Calculations on HCl3O5 (space group P1) with r²SCAN+D4 yield a calculated band gap E_g of 3.2 eV. With r2SCAN, we obtain for Pb3WO6 (space group R3) a calculated band gap E_g of 2.5 eV. With HSE06, we obtain for ZnCrF6 (space group R-3) a calculated band gap E_g of 3.1 eV. Calculations on Y2CuInSe4 (space group Cmcm) with r²SCAN+rVV10 yield a calculated band gap E_g of 0.7 eV. With HSE06, we obtain for RaBaPb (space group Pnma) a calculated band gap E_g of 0.1 eV. Calculations on AcSbTe (space group Pnma) with r²SCAN+rVV10 yield a calculated band gap E_g of 0.0 eV. With HSE06, we obtain for LiAlSiO4 (space group C2221) a calculated band gap E_g of 7.0 eV. With r2SCAN, we obtain for Y6Pt13Al4 (space group Im-3m) a calculated band gap E_g of 0.0 eV. With HSE06, we obtain for CsAg2BS3 (space group Pmmn) a calculated band gap E_g of 2.1 eV. With HSE06, we obtain for Y2Se3S (space group Pc) a calculated band gap E_g of 1.0 eV. With r²SCAN+U, we obtain for MnPaF7 (space group Imma) a calculated band gap E_g of 1.5 eV. Calculations on PbHgMoO5 (space group P-1) with r2SCAN yield a calculated band gap E_g of 2.8 eV.